Q: What does r2SCAN give for FePt5Ga2 (space group Cmmm)?
A: The volume is 14.7 A^3/atom.